- Sc<sub>4</sub>PS<sub>2</sub> [Cmcm]: DFT-r2SCAN calculated bandgap energy 0.0 eV
- HfTi<sub>5</sub>C<sub>5</sub> [C2/m]: DFT-r2SCAN net spin moment 0.0 μB/atom
- Ca<sub>7</sub>PdF<sub>16</sub> [R-3m]: PBE0 E<sub>form</sub> -3.7 eV per atom
- BaCa<sub>2</sub>RuO<sub>5</sub> [Immm], (013)-oriented surface: DFT-r2SCAN γ<sub>surf</sub> 1.2 J m-2
- NbSn [P213], (100) surface: DFT-r2SCAN adsorption energy of the undissociated NH<sub>3</sub> molecule with the r²SCAN meta-GGA -0.87 eV
- PdRhO2 [R-3m], interstitial He: DFT-r2SCAN M<sub>tot</sub>(host cell + one He atom) − M<sub>tot</sub>(host cell) 0.00 μ_B
- Tl<sub>7</sub>AuTi<sub>8</sub>W<sub>8</sub>O<sub>40</sub>F<sub>8</sub> [Cm], ISPIN = 1: r²SCANh calculated bandgap energy 3.1 eV
- HoH<sub>2</sub>I [R-3m]: r²SCAN+rVV10 E<sub>form</sub> -1.1 eV per atom
- Ti2MoB2 [P4/mbm]: DFT-r2SCAN E<sub>form</sub> -0.7 eV per atom
- Sr2ScCrAsO3 [P4/nmm]: DFT-r2SCAN largest atomic magnetic moment 3.11 μ_B, spontaneous magnetization 0.00 T, magnitude of the spin polarisation of the Fermi-level density of states 0.00 %, energy gain of the FM state over the most stable alternative spin configuration -198 meV per magnetic atom
- LaMg<sub>8</sub>Al<sub>4</sub> [I4/mmm], (310)-oriented surface: DFT-r2SCAN γ<sub>surf</sub> 0.8 J m-2
- SrMg6Al2 [R-3m], (01-15) surface: r²SCAN+rVV10 work function φ 3.9 eV
- Cu<sub>5</sub>Au<sub>4</sub>Al [P-1], (201)-oriented surface: DFT-r2SCAN γ<sub>surf</sub> 1.1 J m-2
- La<sub>2</sub>Si [I4/mmm]: DFT-r2SCAN E<sub>form</sub> -0.5 eV per atom
- Mn<sub>3</sub>Ni<sub>5</sub> [Cmmm], (221)-oriented surface: DFT-r2SCAN (remark: on (221), next to Mn and Ni) E<sub>ads</sub>(dissociated CH<sub>4</sub>, adjacent fragments, r2SCAN) -0.33 eV
- Y<sub>2</sub>ReAl<sub>3</sub> [R-3m]: DFT-r2SCAN E<sub>form</sub> -0.5 eV per atom